DFT results

[dielectric-dependent PBE0] a-La0.7Al0.3O1.5 on top of 4H-SiC (remark: a learned potential made the glass): theoretical dielectric film band gap (Eg) = 5.51 eV
[r2SCAN+rVV10] hexagonal WC (10-10) on top of rock-salt LiH (100), fit 2 (remark: this method failed a lab check: work of separation): work of separation W_sep = 1.32 J/m^2
[r2SCAN+rVV10] fcc Au (111) on top of zinc-blende AlSb (111)B: shortest interfacial contact distance = 2.47 Å, interface dipole barrier = -0.0276 eV
[r2SCAN+rVV10 with HSE06 band edges] trigonal Ta2C (10-10)/cubic C (111) contact, fit 4 (remark: this method failed a lab check: a barrier's change between two metals on one substrate): Schottky barrier height for electrons = 4.18 eV, Schottky barrier height for holes = 1.12 eV
[r2SCAN+rVV10 with HSE06 band edges] film of cubic ZnGa2O4 (111) on orthorhombic Zn2SnO4 (011) [spinel (111)], fit 2: valence band offset (ZnGa2O4 relative to Zn2SnO4) = 0.633 eV, conduction band offset (ZnGa2O4 relative to Zn2SnO4) = 2.24 eV
[r2SCAN+rVV10] tetragonal SnO2 (110) on top of 4H SiC (10-10): work of separation W_sep = 2.11 J/m^2, shortest interfacial contact distance = 1.49 Å, interface dipole barrier = 0.856 eV
[r2SCAN+rVV10 with HSE06 band edges] Fm-3m NaBr(100) on R-3m KDyS2(10-14) (remark: 4f levels left out): valence band offset (NaBr relative to KDyS2) = -1.51 eV, conduction band offset (NaBr relative to KDyS2) = 0.661 eV
[GGA-PBEsol] Cr5B6 (Cmmm), (131) face, nonmagnetic calculation: work function = 5.11 eV
[r2SCAN+rVV10] Fm-3m Ir2P(100) on Fm-3m CaS(100): shortest interfacial contact distance = 2.60 Å, interface dipole barrier = 2.01 eV
[r2SCAN+rVV10 with HSE06 band edges] W (110)/corundum-structured Al2O3 (11−20) stack: Schottky barrier height for electrons = 2.99 eV [experiment: W on Al2O3: Schottky barrier for electrons = 3.9 eV (film, STM hot-electron injection)]
[r2SCAN+rVV10 with HSE06 band edges] TaS2/GeS monolayer (remark: this method failed a lab check: a barrier's change between two contacts, against spectra): Schottky barrier height for electrons = 2.18 eV, Schottky barrier height for holes = 0.221 eV
[r2SCAN+rVV10] TaN (10-11) [P-6m2] on top of orthorhombic YGe (010): work of separation W_sep = 3.54 J/m^2, shortest interfacial contact distance = 2.56 Å, Φ(TaN) − Φ(YGe) = 0.0538 eV
[r²SCAN] rutile germanium oxide (P4_2/mnm): shear modulus of elasticity = 149 GPa, modulus of elasticity = 373 GPa [experiment: shear modulus = 150 GPa (tetragonal, isotropic average), Young's modulus = 378 GPa (tetragonal, isotropic average)]
[GGA-PBEsol] Lu2Ti4Ga3N3 (Cmcm), (110) face: surface energy per unit area = 2.06 J/m^2
[r²SCAN] Mg6Zn2TeSe2S5 (P-4m2): theoretical band gap = 2.17 eV
[r2SCAN+rVV10] cubic ZrMo2 (100) on top of monoclinic La2Si2O7 (011) (remark: this method failed a lab check: work of separation): work of separation W_sep = 1.68 J/m^2
[r2SCAN+rVV10 with HSE06 band edges] film of cubic KBr (100) on rock-salt LuN (100): valence band offset (KBr relative to LuN) = -3.53 eV, conduction band offset (KBr relative to LuN) = 0.922 eV
[r2SCAN+rVV10 with HSE06 band edges] Pnma CaSnO3(010) on F-43m GaAs(100), fit 2: valence band offset (CaSnO3 relative to GaAs) = -2.72 eV, conduction band offset (CaSnO3 relative to GaAs) = 0.182 eV
[r2SCAN+rVV10] R-3m NaHoS2(10-14) on Aem2 Bi2TeO5(100): work of separation W_sep = 0.683 J/m^2, shortest interfacial contact distance = 2.27 Å, interface dipole barrier = 0.478 eV
[r2SCAN+rVV10 with HSE06 band edges] P-3m1 PtSe2(0001) on P63/mmc WS2(0001) (remark: this method failed a lab check: a barrier's change between two metals on one substrate): Schottky barrier height for electrons = 0.984 eV, Schottky barrier height for holes = 0.520 eV
[r2SCAN+rVV10 with HSE06 band edges] MoO3 on SnS2 (remark: this method failed a lab check: barrier for holes): valence band offset (SnS2 relative to MoO3) = 2.27 eV
[HSE06 with spin-orbit coupling where it matters, at 300 K] Hg4InGa7O16 (Pmc2_1): HSE06 electron DOS mass = 0.39 m_e
[r2SCAN+rVV10 with HSE06 band edges] fluorite-type PrH2 (111)/monoclinic Lu2SiO5 (10-1) contact (remark: this method failed a lab check: a barrier's change between two metals on one substrate; 4f levels left out): Schottky barrier height for electrons = 1.17 eV, Schottky barrier height for holes = 5.35 eV
[r2SCAN+rVV10 with HSE06 band edges] rock-salt ThP (100)/orthorhombic Ba5Sb4 (100) contact (remark: this method failed a lab check: a barrier's change between two metals on one substrate): Schottky barrier height for electrons = 0.105 eV, Schottky barrier height for holes = 0.609 eV
[r2SCAN+rVV10] P63/mmc Ho(10-11) on Fm-3m CaF2(111) (remark: this method failed a lab check: work of separation): work of separation W_sep = 0.880 J/m^2
[r2SCAN+rVV10] cubic ZnS (100) on top of α-B6O (01-12): work of separation W_sep = 2.53 J/m^2, shortest interfacial contact distance = 1.91 Å, interface dipole barrier = -1.06 eV
[r2SCAN+rVV10] fcc Pt (100) on top of rock-salt LiI (100): shortest interfacial contact distance = 2.56 Å, interface dipole barrier = 1.95 eV
[r2SCAN+rVV10] wurtz-stannite AgCd2GaS4 (100) on top of tetragonal SnO2 (110): work of separation W_sep = 1.08 J/m^2, shortest interfacial contact distance = 1.92 Å, interface dipole barrier = -0.449 eV
[r2SCAN+rVV10] tetragonal TiSb2 (101) on top of cubic SrS (100) (remark: this method failed a lab check: work of separation): work of separation W_sep = 0.605 J/m^2
[r2SCAN+rVV10] hexagonal Ru (10-10) on top of cubic NaCl (100): shortest interfacial contact distance = 2.61 Å, interface dipole barrier = 1.72 eV
[r2SCAN+rVV10] Sc6CuSn2 (P-62m): volumetric mass density = 4.75 g cm⁻³, energy above the lowest-energy combination of other phases = 28 meV atom⁻¹, E_coh per atom = 4.54 eV/atom, density of states at the Fermi level = 0.63 per eV per atom
[r2SCAN+rVV10 with HSE06 band edges] cubic VN (100)/cubic CaS (100) contact (remark: this method failed a lab check: a barrier's change between two metals on one substrate): Schottky barrier height for electrons = 1.00 eV, Schottky barrier height for holes = 2.39 eV